Calculated properties

With r2SCAN+rVV10, we obtain for a single Zr adatom on Ta(110) (remark: this method missed its lab check on barriers) an E_d (hopping, easiest direction) of 0.223 eV.
Calculations on the etch step (*NH)2(*O)Si(OH) + HF(g) → (*NH)2SiF(OH) + *OH (HF breaking the Si-O back bond) on amorphous Si2N2O surface with 1.7 NH2/nm², 3.4 OH/nm² and 3.4 NH/nm² (site: Si, initial bonds: O 1.62 Å, O 1.66 Å, N 1.70 Å, N 1.73 Å, bond broken: 1.66 Å, cell area: 1.18 nm²) with r2SCAN+rVV10 (remark: not checked against measurements; one patch of a glass that a learned potential made; one site of one small amorphous model; the surface is metastable, as it has a lower form) yield an adsorption energy of the pre-reaction complex (negative if exothermic) of -0.93 eV.
Calculations on CH3CH2I(a) → CH3CHI(a) + H(a) on Ir(111) precovered with 1.9 hexafluoroacetylacetonato ligands/nm² (1.61 nm² cell, hfac: hexafluoroacetylacetonate) with RPBE//rev-vdW-DF2 (remark: not checked against measurements) yield a ΔE of reaction with adsorbates at infinite separation of 0.56 eV.
With optB88-vdW//rev-vdW-DF2, we obtain for the reaction Co(Me-amd)2* + O* → Co(Me-amd)* + CH3NC(CH3)(O)NCH3* on Co(0001) (Me-amd: N,N'-dimethylacetamidinate) (remark: the same calculation in rev-vdW-DF2 missed its lab check; the saddle has no imaginary mode on a rigid slab; the barrier may be too low, as DFT didn't follow the whole path; DFT didn't follow the whole path) an activation energy relative to the separately adsorbed reactants of 2.21 eV.
With r²SCAN, we obtain for an ordered alloy with S on 1 of 8 N sites in TiN (Fm-3m) (neutral Ti8N7S cell of symmetry Fm-3m, in tension along [100], other stresses relaxed) a true stress at 1% elongation of 4.88 GPa, a true stress at 2.5% elongation of 11.2 GPa, a true stress at 5% elongation of 19.5 GPa, a true stress at 7.5% elongation of 25.3 GPa, a true stress at 10% elongation of 28.3 GPa and a true stress at 12.5% elongation of 29.2 GPa.
Calculations on the reaction Pt(CH3)2(CO)2* → Pt(CH3)2(CO)* + CO* on Si-terminated PtSi(011) (axes b < a < c) precovered with 5.7 Cl per nm² (1.58 nm² surface supercell) with rev-vdW-DF2 (remark: this method missed its lab check on clean surfaces' barriers; the surface itself rearranges) yield a forward barrier E_a,fwd, referenced to the adsorbed reactant of 1.26 eV.
Calculations on a single Sn adatom on a WS2 monolayer with r2SCAN+rVV10 yield a closest S separation at the diffusion saddle point (lowest-barrier hop) of 2.98 Å, a Δz from the clean surface's topmost atom, at the saddle point of the hop with the lowest activation energy of 2.53 Å, a Bader charge at the saddle point of the lowest-barrier hop of 0.27 e and an adatom spin moment magnitude (Hirshfeld) at the lowest-barrier hopping saddle point of 1.42 μB.
With r2SCAN+rVV10, we obtain for Hf0.25Zr0.75O2 with the monoclinic P21/c structure and 3.12% cationic substitution by Ti (cell and ions relaxed to zero stress, single Zr24Hf7TiO64 SQS cell) a calculated density of 6.748 g cm⁻³ and an effective polar phonon frequency ω_eff of 345 cm⁻¹.
Calculations on the 8-formula-unit SrTiO3 perovskite supercell with 1 Ba substituted for Sr and 1 Hf for Ti (one quasi-random cell, stress-free, space group R3, pseudocubic axes a ≤ b ≤ c) with PBEsol (remark: the same calculation in r2SCAN+rVV10 missed its lab check; the cell is polar, so this may be a frozen ferroelectric's response; omits the quantum motion that keeps real SrTiO3 non-polar) yield an ω_soft (E ∥ a) of 82 cm⁻¹, a wavenumber of the soft transverse optical phonon polarised along b of 82 cm⁻¹, a wavenumber of the soft transverse optical phonon polarised along c of 82 cm⁻¹, a fractional soft-mode contribution to ε_ion along a of 0.11, a fractional soft-mode contribution to ε_ion along b of 0.11 and a relative weight of the soft mode in the phonon part of the permittivity (E ∥ c) of 0.11.
Calculations on the gas-phase dissociative electron attachment e⁻ + NbF4(NHtBu) → NbF4⁻ + NHtBu with r2SCAN-D4//ωB97X-D3(BJ) (remark: not checked against measurements) yield a thermochemical threshold at 0 K of 1.99 eV.
Calculations on a freestanding (-101)-oriented monoclinic ZrO2 (P21/c) thin film with a thickness of 8 cation layers (NH3 coverage of 3 per 35 Å² on each side) with one-shot HSE06 on r2SCAN+rVV10 orbitals and geometries (remark: not checked against measurements; sensitive to the arrangement of H; the k-mesh can miss a band edge) yield an average bulk-based EA of the two surfaces of -0.23 eV.
With r2SCAN+rVV10, we obtain for (Be, Sn)-codoped w-AlN with Be on 16.7% and Sn on 16.7% of cation sites (zero stress, single Al32Be8Sn8N48 SQS, homogeneous polarization switching via the nonpolar h-BN-like phase) a mean anion shift relative to the cation sublattice of 1.198 Å and a path-averaged effective charge of an anion of -2.96 e.
With HSE06, we obtain for O_i near the SiO2/Si0.75Ge0.25(001) interface, Si0.75Ge0.25 strained to Si (Si0.75Ge0.25 side of interface 1, 0.1 Å in, coordinated by 2 Si when charged 0 and by 2 Si when charged -2) (remark: one site in one model; its rebonding leaves an atom further out short of a bond) a net spin magnetic moment in charge state -2 of 0.00 μB, a shortest bond length of the O atom, to Si, charge state -2 of 1.611 Å and an IAO charge of the O atom, charge state -2 of -0.93 e.
Calculations on a platinum-for-tellurium substitution (Pt_{Te}) in α-tellurium dioxide (P4_12_12, no. 92) with HSE06 (remark: this charge state isn't settled) yield a nearest-neighbor Pt-O distance (charge state -4) of 2.05 Å and an off-centre displacement of the Pt atom at charge -4 of 0.30 Å.
Calculations on the reaction B-N + HCl → B-Cl + H-N of one molecule with one B-N bond in amorphous sp²-bonded BN (at one 1.47 Å bond picked as typical, with the attacked B bonded to 3 N, and the leaving N to 3 B at angles of 110° and 122° to the bond, before the molecule comes) with r2SCAN+rVV10 (remark: the glass is a bond-switching model) yield a Bader effective charge of the B being attacked of 2.27 e and a QTAIM charge of the leaving N atom of -2.25 e.
Calculations on NH2 adsorbed on α-cristobalite SiO2(101) with 4.9 Si-H per nm² (coverage 0.61 per nm², intact) with RPBE-D3//r2SCAN+rVV10 (remark: not checked against measurements; at best metastable, as a reacted form is lower in r2SCAN+rVV10) yield an electronic adsorption energy ΔE_ads, exothermic negative of -0.15 eV.
Calculations on the iron–germanium complex (Fe_{Ga}–Ge_{Ga}) in hexagonal gallium nitride (charge 0, spin 2, about C1 symmetry, nucleus: Ga with 4 N at 1.90 to 2.00 Å, 3.17 Å from the atom with the most spin) with HSE06 yield a local spin population from Voronoi analysis of 0.007 electrons, a PAW-sphere s spin population of the atom of 0.002 electrons, an integrated p spin density inside the atomic PAW sphere of 0.002 electrons and a d-orbital spin population in the atom's PAW sphere of 0.003 electrons.
Calculations on P42/nmc tetragonal ZrO2:(Y,H), Y on 6.25% of cation sites, H on 3.12% of anion sites (cell and ions relaxed to zero stress, single Zr30Y2O62H2 SQS cell) with HSE06 (remark: not checked against measurements) yield a shortest edge length of the pseudo-cubic unit cell of 5.087 Å, an intermediate-length cell edge in the pseudocubic setting of 5.091 Å and a largest pseudocubic lattice parameter of 5.199 Å.
With RPBE//r2SCAN+rVV10, we obtain for the removal of one surface atom as GaBr(g) on initially bare GaAs(110) surface at HBr coverage of 2.2 nm⁻² (surface unit cell of 1.35 nm²) (remark: not checked against measurements; an upper bound) an energy cost of removal at the easiest site found, with any ligands abstracted from the surface of 1.48 eV.
With PBE0-D3(BJ)/SMD//B3LYP-D4, we obtain for the Si–Cl bond-breaking reaction of Si(SiH3)3–Cl, a cluster model for Si following halogen-based etching, with HF2⁻(aq) (no further explicit waters, etchant at 1 mol/L, associative path) (remark: this method missed its lab check; rough, as its top isn't a saddle; with so few waters the barrier may be far off) a Gibbs energy of activation at 25 °C taken as the largest increase from the reactants or any preceding minimum of 31.4 kJ/mol and a log10 of the per-bond transition state theory rate in s⁻¹ at 25 °C in 1 M etchant of 7.3.
With HSE06, we obtain for a niobium-for-indium substitution (Nb_{In}) in zinc-blende indium arsenide (q = +1, 1 unpaired spin) (remark: from a small supercell, whose images affect the defect strongly) a radial distance R of the 4 nearest As atoms from Nb of 2.54 Å and a harmonic niobium–arsenic stretch constant for the 4 closest arsenic atoms of 7.3 eV/Å².
Calculations on amorphous La2O3 with one added Co atom (charge state +1, E_F at midgap, averaged over the lowest-energy site of each cell) with HSE06 on r2SCAN geometries (remark: not checked against measurements; a learned potential made the glass; the glass settled further in some cells; this method may prefer other sites) yield a solution energy (atomic Co reference) of -3.91 eV.
Calculations on a surface Hf atom (bonded to 4 O, and to 2 O of the adsorbate; 0.9 Å below the adsorbate-free surface's top heavy atom) beside intact adsorbed RuO4 on bare monoclinic HfO2(001) (coverage 0.95 per nm²) with r2SCAN+rVV10 (remark: the surface is metastable, as it has a lower form; a bond of the surface opens) yield a min. Hf-O bond distance of 1.92 Å, a max. Hf-O bond distance of 2.17 Å, a length of the shortest hafnium–oxygen bond to the adsorbate of 2.14 Å and a longest Hf–O bond length to the adsorbate of 2.34 Å.
With binary-encounter-Bethe (BEB) theory on G0W0 levels//ωB97X-D3(BJ), we obtain for gaseous IrCp(chd) (name: (1,3-cyclohexadiene)(cyclopentadienyl)iridium) (remark: not checked against measurements) a maximum total ionisation cross section by electron impact of 36.7 Å² and an energy of the electron-impact ionisation cross-section maximum of 69 eV.
With r2SCAN with HSE06 band edges, we obtain for interstitial phosphorus (P_{i}) in 4H-silicon carbide (P6_3mc, no. 186) (optimal growth conditions for doping, P at 0 eV on a chemical-potential scale where the pure element is 0) (remark: a lower state may be missing; an unsure finite-size correction; not checked against measurements) an E_form at the VBM (q = +4) of 5.06 eV.
Calculations on the hafnium–magnesium complex (Hf_{Al}–Mg_{Al}) in alpha-alumina (R-3c, no. 167) (charge +1, spin 1/2, about C1 symmetry, nucleus: O with 4 Al at 1.89 to 2.07 Å, 2.37 Å from the atom with the most spin) with r2SCAN on HSE06 geometries yield a ¹⁷O quadrupolar coupling constant C_Q of -3.26 MHz and a local spin population from Voronoi analysis of 0.289 electrons.
With HSE06 on r2SCAN geometries, we obtain for an O atom (bonded to 2 Ga and 1 Zn at 1.82 to 1.95 Å) in non-crystalline Ga-Zn oxide of metal composition Ga:Zn = 2:1 (defect-free quenched configuration #6) (remark: such values missed their lab check; a learned potential made the glass) a ¹⁷O C_Q of 5.01 MHz.
With r2SCAN on HSE06 geometries, we obtain for the gallium–lithium complex (Ga_{Zn}–Li_{Zn}) in IGZO (P2/m, no. 10) (Ga and Zn ordered in rows, charge +1, spin 1/2, about C1 symmetry, nucleus: Zn with 4 O at 1.96 to 2.04 Å, 2.04 Å from the atom with the most spin) a zinc-67 nuclear quadrupole coupling constant (NQCC) of 12.6 MHz and a local spin population from Voronoi analysis of 0.003 electrons.
Calculations on one N2 molecule in CaMgSi2O6 with an amorphous structure (lowest-energy interstitial site of one cell, centre 2.71 Å from the nearest pristine host atom, shortest contact with the host N···Mg 2.64 Å, static configuration) with r2SCAN+rVV10 (remark: a learned potential made the glass) yield a net Bader charge on the molecule of -0.03 e, a bond length of the molecule of 1.110 Å, a maximum displacement d_max of any glass atom of 0.14 Å and a strain energy of the glass network of 0.04 eV.
With r2SCAN+rVV10 with HSE06 band edges, we obtain for a boron-for-sulfur substitution (B_{S}) in Ge4Se3S (P-1, no. 2) (chemically ordered alloy, growth conditions giving the lowest formation energy, Δμ(B) = -0.38 eV, Δμ(S) = -0.6 eV with respect to elemental B and S) (remark: not checked against measurements) an E_form at the VBM (q = +3) of 3.37 eV and an E_form at the VBM (q = +2) of 3.47 eV.
With HSE06-D3(BJ)//r2SCAN+rVV10 with a ωB97M-V cluster correction, we obtain for the etch step (*Ge)2(*SiH)Ge• + C2F6(g) → (*Ge)2(*SiH)GeF + CF3(CF2)(g) (the dangling bond taking F from C2F6) on Si0.5Ge0.5(100)-(2×1), with one H on each dimer atom (1.22 nm² cell) (remark: r2SCAN+rVV10 missed its lab check on barriers; one random arrangement of the alloy; semilocal DFT tends to lower or remove radicals' barriers) an activation energy from the adsorbed state of 1.74 eV, a TS energy relative to isolated reactants of 1.54 eV, a reverse barrier from the adsorbed products of 1.19 eV and an overall energy barrier (largest increase from any state to a subsequent one, including desorption) of 1.74 eV.
With optB88-vdW//rev-vdW-DF2, we obtain for the elementary step PH3* → PH2* + H* on the Al/Cu-terminated θ-CuAl2(101) surface (remark: the same calculation in rev-vdW-DF2 missed its lab check) a forward barrier E_a,fwd, referenced to the adsorbed reactant of 0.77 eV and a transition-state energy relative to the gas-phase reactant of 0.20 eV.